Formula  Symmetry  System  Theory  Remark  Most positive thermodynamically stable charge state [e]  Lower end of the stable charge-state range [e]
CdTe  -  hydrogen in an interstitial position (H_i)  HSE  -  1  -1
Al8SbAs7  F-43m  Cr on Al's site, an ordered alloy, on the 16e site with 3 As + 1 Sb neighbours at a mean 2.49 Å  HSE  this method missed its lab check  1  -1
3R-MoS2  R3m  Bi on S's site, on the 3a site with 3 Mo neighbours at a mean 2.40 Å  DD-RSH-CAM  this method missed its lab check  0.00  -1
Al7BN8  Cm  aluminum-site barium (Ba_Al), chemically ordered alloy, 4b site, 4 N neighbors, mean bond length 1.90 Å  HSE  a lower state may be missing; not checked against measurements  3  -1
Mg3CdTe4  P-43m  Li on Mg's site, an ordered alloy  r2SCAN+rVV10 with HSE06 band edges  this method missed its lab check  1  -1